* SnSi2HfO8 in Pmmm: revTPSS (remark: doubtful: it includes the strain energy of another functional's geometry) ΔE_mix vs. Pmmm Sn3HfO8 and Pmmm Si3HfO8 17.21 meV per atom